Calculations on Th4Si3Cl2 in P-3m1 with GGA-PBEsol yield a minimum eigenvalue of the electron-phonon resistivity tensor ρe-ph at 300 K of 46.13 μΩ cm, a ratio of the largest to the smallest principal resistivity of 96.71 and a ρ(300 K) for 8 nm × 8 nm wire of 62.6 μΩ cm.

With GGA-PBEsol, we obtain for FeCo2 in I4/mmm a minimum eigenvalue of the electron-phonon resistivity tensor ρe-ph at 300 K of 2.53 μΩ cm, a mean spin polarisation of the phonon-limited current of 91 %, a magnitude of the average transport spin polarization (electron–phonon scattering only) of 91 % and a maximum spin polarization of the phonon-limited current over all directions of 93 %.

Calculations on Ta2BSe2 in P-3m1 with GGA-PBEsol yield a minimum eigenvalue of the electron-phonon resistivity tensor ρe-ph at 300 K of 38.98 μΩ cm, a ratio of the largest to the smallest principal resistivity of 10.28, a phonon-limited electrical resistivity at 77 K from the Ziman formula of 9.09 μΩ cm, a relative temperature coefficient of the electron-phonon resistivity, d(ln ρ)/dT, at 300 K of 0.38 % per K, a Drude relaxation time at 300 K of 6.7 fs and a PBEsol plasma energy of 3.61 eV.

With GGA-PBEsol, we obtain for Fe2Ni6N in Fm-3m a minimum eigenvalue of the electron-phonon resistivity tensor ρe-ph at 300 K of 45.71 μΩ cm, a mean spin polarisation of the phonon-limited current of 81 %, a magnitude of the average transport spin polarization (electron–phonon scattering only) of 81 % and a maximum spin polarization of the phonon-limited current over all directions of 81 %.

Calculations on MnNiGe in F-43m with GGA-PBEsol yield a minimum eigenvalue of the electron-phonon resistivity tensor ρe-ph at 300 K of 11.49 μΩ cm, a mean spin polarisation of the phonon-limited current of 100 %, a magnitude of the average transport spin polarization (electron–phonon scattering only) of 100 % and a maximum spin polarization of the phonon-limited current over all directions of 100 %.